Simulation summary

Sr2CaAg2O5 [Immm] was studied in r2SCAN+rVV10, where its density equals 5.85 g/cm^3, its energy above the lowest-energy combination of other phases equals 67 meV/atom, its cohesive energy E_c equals 4.63 eV atom⁻¹ and its DOS at E_F equals 0.23 per eV per atom.

Within r2SCAN, ScHfOsIr [F-43m] is found to have an electron-phonon resistivity at 300 K of 11.0 μΩ-cm.